crystal, space group, method, theoretical band-gap energy [eV]
PaRbOBr4, C2/m, HSE, 3.76